Computed values

GGA-PBEsol gives K2AuCuTe2 [No. 187] a Voigt–Reuss–Hill shear modulus of 16.04 GPa, a Young's modulus (Voigt–Reuss–Hill average) of 41.25 GPa, a C11 of 87.54 GPa, a C12 of 50.66 GPa, a C13 of 11.08 GPa and a C33 of 29.84 GPa.

WC predicts that Mg2HfRh4In [No. 123] (remark: doubtful: it includes the strain energy of another functional's geometry) has a formation energy from the elements of -0.71 eV/atom.

HSE predicts that BeHg3S2Se2 [No. 42] has a formation energy from the elements of -0.44 eV/atom.

HSE predicts that NaPbIrH6 [No. 156] has a computed band gap E_g of 2.95 eV.

r²SCAN50 predicts that NaCaAs [No. 216] has a computed smallest direct gap of 4.434 eV.

PET-OMat-S (machine-learned potential) predicts that K3AgC4N4 [R3c] has an incompressibility of 17 GPa.

vdW-DF-C09 gives CdSnBiSb [No. 24] (remark: doubtful: it includes the strain energy of another functional's geometry) a formation energy from the elements of 0.12 eV/atom.

GGA-PBEsol predicts that Na2MgZnSTe2 [No. 8] has an incompressibility of 24 GPa.

DFT-LDA predicts that SrOsRuO6 [P312] has a Voigt–Reuss–Hill shear modulus of 39.25 GPa, a Young's modulus (Voigt–Reuss–Hill average) of 105.1 GPa, a maximum zone-centre phonon frequency ω_max of the modelled cell of 694.4 cm-1, an alloy formation enthalpy from the P-31m parent compounds SrRu2O6 and SrOs2O6 of -27.73 meV/atom, a ν_H of 0.339 and a v_L (polycrystal) of 4.910 km s⁻¹.

r²SCAN+D4 gives Mg2C [No. 225] (-1.5% biaxial strain parallel to (001)) a lowest zone-centre optic mode frequency (negative when imaginary) of 381.7 cm-1, an orientationally averaged electronic relative permittivity ε_r,∞ of 7.524, a long-wavelength index of refraction (isotropic average) of 2.743 and a refractive index difference n_e − n_o of -0.001.

PBEsol+D3(BJ) predicts that MgBeZnSe3 [P3m1] has a CBM effective mass of 0.16 mₑ.

r²SCAN+rVV10 gives Pd6Au2Mg3Cd [No. 107] (cell parameters taken from Pd6Au2Zn3Cd) a DOS near E_F (about ±0.4 eV) of 0.228 states/eV per atom.